Computed values

transition-state theory on HSE06-D3(BJ)//r²SCAN+rVV10 with a ωB97M-V cluster correction run on OH-terminated SiO2(101) (α-cristobalite, single silanols, 4.9 OH nm⁻²), etch step (*O)SiF3 + H2O(g) → *OH + SiF3(OH)(g) (H2O breaking the last Si-O back bond), A_cell = 1.63 nm² (remark: r2SCAN+rVV10 missed its lab check on barriers) finished: log10 of the elementary-step rate per free surface site in s⁻¹ from the gas at p = 1 Torr and T = 25 °C = -12.1, log10 of the elementary-step rate per free surface site in s⁻¹ from the gas at p = 1 Torr and T = 250 °C = -6.4, log10 of the elementary-step rate per free surface site in s⁻¹ from the gas at p = 1 Torr and T = 600 °C = -3.3, log10 of the rate constant in s⁻¹ for reaction from the adsorbed state at 25 °C = -9.2, log10 of the rate constant in s⁻¹ for reaction from the adsorbed state at 250 °C = -0.2, log10 of the rate constant in s⁻¹ for reaction from the adsorbed state at 600 °C = 4.5
transition-state theory on r²SCAN+rVV10 run on Mo (110), bare, reaction Ru(EtCp)2 → C14H17Ru* + H* (by C-H scission; Ru(EtCp)2 = bis(ethylcyclopentadienyl)ruthenium) at a full inhibitor layer of butanal (bound by butanal → C4H7O* + ½ H2; 5.9 per nm²), in-plane cell area 1.54 nm², pressure of the gas 10 Pa (remark: not checked against measurements; a higher saddle may lie on the way; the inhibitors move aside, over an unknown barrier; with estimated vibrations) finished: activation energy of the reaction from the adsorbed state, from the local Arrhenius slope at 250 °C = 2.58 eV, log10(A / s⁻¹) for the reaction from the adsorbed state at 250 °C = 12.9, log10 of the rate constant from the adsorbed state in s⁻¹ at 250 °C = -11.9, log10(k_−1/s⁻¹) for the reverse step at 250 °C = 6.6, log10 of the probability of reaction per gas-surface collision at 250 °C = -25.3
HSE06 ΔSCF on r²SCAN+rVV10 geometries run on bare InP(110), surface In atom (bonded to 3 P, and to Br of the adsorbate; 0.2 Å below the adsorbate-free surface's top heavy atom) beside reacted HBr (split into Br (on In) and H (on P)), coverage 0.68 per nm² (remark: its lab check passed, but had no case like this; other products may be lower) finished: In 3d5/2 chemical shift referenced to the substrate's own In 3d5/2 line = -0.32 eV
B2GP-PLYP-D3(BJ)//ωB97X-D3(BJ) run on the gas-phase dissociative electron attachment e⁻ + BBr3(NCMe) → BBr3⁻ + MeCN, NCMe: acetonitrile (remark: not checked against measurements) finished: thermochemical reaction threshold ΔE(0 K) = -0.37 eV
r²SCAN-D4/SMD//B3LYP-D4 run on reaction between H2SO4 and Ga(OH)2(AsH2)(H2O) in aqueous solution giving S(O)2(OH)(OGa(OH)2(H2O)) and AsH3, solutes in molecular (undissociated) form, 1 M in pure water, implicit solvation only (remark: checked against only a few measurements) finished: Gibbs free energy of reaction at 25 °C = -57.8 kJ/mol
r²SCAN-D4/SMD//B3LYP-D4 run on Si–O bond breaking in Si(OH)3-OAl(OH)2(H2O) (a cluster representing aluminum silicate) via H3O⁺-assisted hydrolysis in water, 3 additional explicit H₂O, etchant at 1 mol L⁻¹, associative reaction path (remark: this method missed its lab check; in ωB97M-V/SMD it lies below a neighboring minimum, so is no barrier from that side; includes the metal's uptake of water; the metal may hold too few waters; forms with a further bridge, which can be much lower, were left out) finished: ΔG‡(TS1) relative to separated reactants (Si–O formation + 2 H transfers, 25 °C) = 37.4 kJ/mol
DFT-r2SCAN run on the (11-24)[1-100] symmetric tilt grain boundary in hcp Os (remark: not checked against measurements) finished: work of decohesion to relaxed, pristine free surfaces = 6.13 J m-2, bulk W_sep on the GB planes = 8.54 J m-2
LAK on r²SCAN geometries run on amorphous mixed oxide of indium, gallium and zinc in the atomic proportions 2:1:2, O atom (bonded to 1 In and 3 Zn; 3.73 Å from the defect) at interstitial H (charge -1; as H on metal; nearest metals In at 1.9 Å, In at 2.0 Å, Zn at 3.1 Å, Zn at 3.2 Å and In at 3.3 Å) (remark: such values missed their lab check; a learned potential made the glass; the structure isn't a minimum in HSE06; usually not the lowest form at this charge) finished: ¹⁷O C_Q = -2.89 MHz
ωB97M-V//ωB97X-D3(BJ) run on H⁻ formation via the gas-phase ion-pair process CH + e → H⁻ + C⁺ + e (remark: not checked against measurements) finished: thermochemical reaction threshold ΔE(0 K) = 14.00 eV
HSE06-D3(BJ)//r²SCAN+rVV10 run on amorphous Si3N4 with 4.3×10¹⁴ cm⁻² NH2 and 4.3×10¹⁴ cm⁻² NH, reaction Hhfac → hfac* + H* (by O-H scission, opening one of the surface's Si-N bonds; Hhfac = hexafluoroacetylacetone (enol)), in-plane cell area 1.16 nm² (remark: not checked against measurements; its edge-sharing tetrahedra may be unusually reactive; one patch of a glass that a learned potential made; the slab has a lower form) finished: reaction energy with the products still adsorbed, referenced to the separated reactants = -0.76 eV
DFT-r2SCAN run on amorphous InGaZnO4, O atom (bonded to 2 In and 2 Zn at 1.95 to 2.21 Å), defect-free, quenched sample 3 (remark: such values missed their lab check; a learned potential made the glass) finished: ¹⁷O C_Q = -3.34 MHz, η_Q = 0.47
rev-vdW-DF2 run on reaction TiCpCl3* → Ti(cyclo[CCHCHCHCH])Cl3* + H* on Si-terminated C54-TiSi2(111) finished: d(C–H) at the transition state for the bond being cleaved = 1.39 Å, modulus of the imaginary harmonic frequency of the transition structure on a rigid slab = 1073 cm-1, q_ads(TS), net Bader charge = -0.91 e, ΔZPE‡ (forward) = -0.21 eV
B3LYP-D4/C-PCM with no outer waters run on [Fe(C3H4N2)(H2O)5]3+ (solvent: water), octahedral, sextet, ligand bound by 1 ring N, protonated at ring N; ligand, in any protonation state: pyrazole finished: Fe–N(ring) bond length = 2.024 Å, shortest Fe–OH2 bond length = 2.034 Å, maximum Fe–O(water) bond length = 2.079 Å
DFT-r2SCAN run on amorphous In-Ga-Zn oxide (In:Ga:Zn = 10:1:1), In atom (bonded to 5 O; 3.89 Å from the defect) at an O vacancy (charge +2; the missing O was bonded to 3 In and 1 Zn; nearest metals Zn at 2.1 Å, In at 2.2 Å, In at 2.3 Å, In at 2.3 Å and Ga at 3.4 Å) (remark: not checked against measurements; a learned potential made the glass; without the cell's charged background, about 0.2 eV higher per unit of positive charge; with the core hole its sign may differ) finished: initial-state ΔBE(In 1s) vs. the In mean in the defect-free film = 0.16 eV, initial-state In 1s core-level binding energy shift relative to the same atom in the defect-free structure = 0.10 eV
harmonic transition-state theory on RPBE//rev-vdW-DF2 run on CH2NH2* → CH2NH* + H* on the Si-terminated TaSi2(10-12) surface finished: log10 of the forward rate constant in s⁻¹ at 200 °C = 1.1, log10 of the forward rate constant in s⁻¹ at 300 °C = 3.2, log10 of the forward rate constant in s⁻¹ at 400 °C = 4.7
r²SCAN+rVV10 run on N adsorbed on clean NiAl(110), coverage 13.0 nm⁻², reaction 1/2 N2(g) → N(surface), 0.92 nm² slab cell (remark: this method missed its lab check; a rebuilt layer, which a real surface needn't reach) finished: ΔE_r averaged over coverage from 0 to this value = -0.65 eV, mean energy change of the reaction on going from 8.7 nm⁻² to this coverage = -1.09 eV
PBE0-D3(BJ)/SMD//B3LYP-D4 run on aqueous reaction HOOCCOOH + Al(OH)2(OAl(OH)2(H2O))(H2O) → Al(OH)2(OC(O)(C(O)(OH)))(H2O) + Al(OH)3(H2O), solutes in molecular (undissociated) form, 1 M in pure water, implicit solvation only (remark: checked against only a few measurements) finished: Gibbs free energy of reaction at 25 °C = 17.2 kJ/mol
optB86b-vdW on r²SCAN geometries run on NiSi (nickel monosilicide) [Pnma, orthorhombic], Co diffusion via vacancies, replacing nickel, paired with a nickel vacancy, b the shortest and c the longest axis finished: Co magnetic moment at the saddle point = 0.0 Bohr magnetons
DFT-HSE06 run on zinc blende gallium phosphide, vacancy on the Ga sublattice, charge 0, spin 3/2, about Td symmetry, nucleus: Ga with 4 P at 2.36 to 2.38 Å, 2.36 Å from the atom with the most spin, mean of 12 alike (remark: the isotropic part lacks core polarization) finished: gallium-69 hyperfine parameter along the principal axis of weakest coupling = -7.38 MHz, ⁶⁹Ga principal hyperfine coupling constant (second largest in magnitude) = -12.0 MHz, principal value of A(⁶⁹Ga) with the greatest magnitude = -12.8 MHz
r²SCAN + T-matrix and Boltzmann transport run on zinc-blende InAs [F-43m], vacancy on As's site, charge +1, no free-carrier scattering, 1e20 defects/cm³ (remark: this method missed its lab check on dopants that give free carriers; the defect's scattering is probably a little low; the host's gap nearly or wholly closes in this functional; a lower structure may have been missed; this charge state may not be the stable one) finished: lattice thermal conductivity at room temperature with a boundary scattering length of 20 nm = 2.18 W m-1 K-1, lattice thermal conductivity at room temperature with a boundary scattering length of 100 nm = 3.41 W m-1 K-1, lattice thermal conductivity at room temperature with a boundary scattering length of 1000 nm = 5.07 W m-1 K-1
ωB97M-V//ωB97X-D3(BJ) run on gas-phase dissociation BMe3(NMe3)⁺ → BMe2(NMe3) + CH3⁺ (remark: not checked against measurements) finished: D(0 K) = 5.74 eV
RPBE//rev-vdW-DF2 run on the reaction CHOH* → CH* + OH* on N/Ti-terminated TiN(100) finished: activation energy (E_a) relative to the adsorbed reactant state = 0.31 eV
r²SCAN+rVV10//rev-vdW-DF2 run on reaction Mo(CH3NCH2)(N(CH3)2)3* → Mo(N(CH3)2)3* + CH3NCH2* on Si-terminated tetragonal MoSi2(112) (remark: the same calculation in rev-vdW-DF2 missed its lab check; the saddle has no imaginary mode on a rigid slab; the surface itself rearranges) finished: activation energy (E_a) relative to the adsorbed reactant state = 0.50 eV
PBEsol on HSE06 geometries run on Al2O3/Si(001) interface, model's 63 O atoms bonded to three Al in the amorphous Al2O3 in a stack (remark: atoms' shifts narrowly missed their lab check; one small model of the interface) finished: average initial-state O 1s core-level shift relative to the mean binding energy inside the amorphous Al2O3 = -0.01 eV, min. initial-state O 1s CLS (vs. a-Al2O3 interior average) = -1.02 eV, maximum initial-state O 1s binding energy minus the corresponding average inside the amorphous Al2O3 = 0.88 eV
DFT-HSE06 run on interstitial O in a stack of amorphous Ta2O5 sandwiched between TiN(001) electrodes, in the electrode, 2.2 Å from interface 1, 8.6×10¹³ cm⁻² (remark: one site in one model; the defect moves or rebonds away from this site; the oxide holds a little charge at the Fermi level; only its sign was checked against measurements) finished: shift of the metal/oxide barrier for electrons (positive toward higher effective work function) = -0.04 eV
optB88-vdW//r²SCAN+rVV10 run on amorphous HfO2 surface bearing 6.7 OH groups per nm², reaction O-H* + Hf(NEtMe)4 → O-Hf(NEtMe)3* + HNEtMe (Hf(NEtMe)4 = tetrakis(ethylmethylamido)hafnium) at a full inhibitor layer of acetylacetone (enol) (bound by Hacac + OH* → C5H7O2* + H2O; 3.3 per nm²), in-plane cell area 1.19 nm² (remark: not checked against measurements; a surface atom is drawn up, over an unknown barrier; an unconfirmed saddle; one patch of a glass that a learned potential made) finished: ΔE_TS (vs. separated reactants) = 0.90 eV, transition-state destabilization by the inhibitor (positive if raised), inhibited minus uninhibited surface at their respective best sites = 3.08 eV
DFT-r2SCAN run on amorphous In-Ga oxide (In:Ga = 3:1), In atom (bonded to 4 O; 3.44 Å from the defect) at an O vacancy holding one H (charge +1; as H on metal; the missing O was bonded to 3 In and 1 Ga; nearest metals Ga at 1.8 Å, In at 2.3 Å, In at 2.4 Å, In at 2.8 Å and In at 3.7 Å) (remark: not checked against measurements; a learned potential made the glass; without the cell's charged background, about 0.2 eV higher per unit of positive charge; with the core hole its sign may differ) finished: initial-state ΔBE(In 1s) vs. the In mean in the defect-free film = 0.39 eV, initial-state In 1s core-level binding energy shift relative to the same atom in the defect-free structure = -0.03 eV
DFT-r2SCAN run on Ni3Ti-type HfPd3 finished: lattice constant a = 5.621 Å, unit-cell parameter c = 9.227 Å; vs measured: a = 5.595, c = 9.192 Å (DO24)
r²SCAN on r²SCAN+rVV10 geometries run on clean α-Al2O3(0001) slab, N atom (bonded to 2 H and N, and to Al of the surface) of intact adsorbed N2H4, surface coverage 0.73 nm⁻² finished: initial-state Bader charge of N (no core hole) = -0.98 e, net Bader charge of the core-ionized nitrogen atom, core-hole charge included = -1.03 e, change in adsorbate Bader electron population from the ground state to the core-hole state (overestimates electron transfer) = 0.12
RPBE ΔSCF on r²SCAN+rVV10 geometries run on clean (110)-oriented RuAl surface, C atom (in C6H15O3Si; bonded to 3 H and C; one of 3 alike) of reacted Si(OEt)4 (split into C6H15O3Si (on Al and Ru) and C2H5O (on Al and Ru)), surface coverage 1.00 nm⁻² (remark: not checked against measurements; other products may be lower) finished: core-level C 1s binding-energy shift (relative to C bonded to 3 H and C in gaseous Si(OEt)4, after adding the adsorbate-free surface's work function) = -0.85 eV
r²SCAN+rVV10 run on bare W(110), N atom (in C8H22MoN4; bonded to 2 C and Mo) of reacted Mo(NMe2)4 (split into C8H22MoN4 (on W) and 2 × H (on W)), coverage 0.88 per nm² (remark: other products may be lower) finished: internuclear distance of the nitrogen-carbon bond = 1.44 Å, internuclear distance of the nitrogen-molybdenum bond = 2.04 Å, z − z(top heavy atom of the adsorbate-free surface) = 4.2 Å
DFT-r2SCAN run on HfN (hafnium nitride) [Fm-3m, cubic], 1/2[1-10](111) slip (remark: not checked against measurements) finished: unstable stacking fault energy γ_usf with in-plane relaxation also allowed = 1434 mJ/m², u_max/u_slip on the γ-line, relaxed both normal to the plane and sideways = 0.73